{"compound": "AlN(0001) with 75% of the surface Al atoms terminated by NH2 and 25% by NH3, after replacement of 3.0 NH2/nm² with Cl", "system": "1.00 nm² surface cell", "method": "r2SCAN+rVV10", "remark": "the polar slab has an unscreened field", "mean Bader charge (added Cl bonded to 1 Al) [e]": -0.83, "mean Cl-Al bond length (added Cl bonded to 1 Al) [Å]": 2.200}
{"compound": "surface formed by adsorbing HCl on bare InP(110) at an areal density of 6.1 nm⁻²", "system": "1.47 nm² surface cell", "method": "r2SCAN+rVV10", "remark": "a rebuilt layer, which a real surface needn't reach", "mean Bader charge (added H bonded to 1 P) [e]": -0.45, "mean H-P bond length (added H bonded to 1 P) [Å]": 1.410}
{"compound": "fluorinated rutile SnO2(110) surface (4.7 terminal and 4.7 bridging F per nm²) after adsorption of 4.7 HF per nm²", "system": "1.29 nm² surface cell", "method": "r2SCAN+rVV10", "remark": "a rebuilt layer, which a real surface needn't reach; sensitive to the slab's thickness", "mean Bader charge (added H bonded to 1 O) [e]": 0.68, "mean H-O bond length (added H bonded to 1 O) [Å]": 0.995}
{"compound": "Si(111):H, one H on each top Si atom, after substituting F for 5.2 H per nm²", "system": "1.15 nm² surface cell", "method": "r2SCAN+rVV10", "mean Bader charge (added F bonded to 1 Si) [e]": -0.87, "mean F-Si bond length (added F bonded to 1 Si) [Å]": 1.609}
{"compound": "clean GaAs(110) surface after uptake of 8.9 Cl atoms/nm²", "system": "1.35 nm² surface cell", "method": "r2SCAN+rVV10", "remark": "a rebuilt layer, which a real surface needn't reach", "mean Bader charge (added Cl bonded to 2 Ga) [e]": -0.61, "mean Cl-Ga bond length (added Cl bonded to 2 Ga) [Å]": 2.383}
{"compound": "H/diamond(100), coverage 19.8 H nm⁻², adsorbed on the clean 2×1 reconstruction with symmetric dimers", "system": "1.01 nm² surface cell", "method": "r2SCAN+rVV10", "remark": "a rebuilt layer, which a real surface needn't reach; r2SCAN+rVV10's magnetism here may be an artefact", "mean Bader charge (added H bonded to 1 C) [e]": -0.03, "mean H-C bond length (added H bonded to 1 C) [Å]": 1.086}
{"compound": "β-Si3N4(0001) with 6.0 NH2 and 6.0 NH per nm², after replacing 6.0 NH2 per nm² by F", "system": "1.50 nm² cell", "method": "r2SCAN+rVV10", "mean Bader charge (added F bonded to 1 Si) [e]": -0.88, "mean F-Si bond length (added F bonded to 1 Si) [Å]": 1.594}
{"compound": "a rearranged form of α-cristobalite SiO2(101) with NH2, after replacing 0.6 NH2 per nm² by Cl", "system": "1.63 nm² cell", "method": "r2SCAN+rVV10", "remark": "the surface is metastable, as it has a lower form", "mean Bader charge (added Cl bonded to 1 Si) [e]": -0.80, "mean Cl-Si bond length (added Cl bonded to 1 Si) [Å]": 2.047}